NbWMn₄ (P3̄m1) ((0001)-plane biaxial strain: +3%) was studied in DFT (r2SCAN), where its strain energy equals 31.19 meV per atom and its average in-plane stress (tensile positive) equals 13.06 GPa. PdSe2 (P21/c) (-1% biaxial strain in the (010) plane) was studied in rVV10, where its strain energy equals 1.511 meV per atom and its average in-plane stress (tensile positive) equals -1.059 GPa. Within MACE-MPA-0 (machine-learned potential), TiWN₂ (P3m1) ([11̄00] axis strained uniaxially by -0.8%) (remark: doubtful: it relaxed to a cell whose proportions differ from the given one's by over 8%) is found to have a strain energy of 0.186 meV per atom and a tension-positive uniaxial stress of -0.686 GPa. zinc-blende gallium(III) antimonide ((001)-plane biaxial strain: -1.6%) was studied in PET-OMAD-S (machine-learned potential), where its strain energy equals 3.337 meV per atom and its average in-plane stress (tensile positive) equals -1.194 GPa.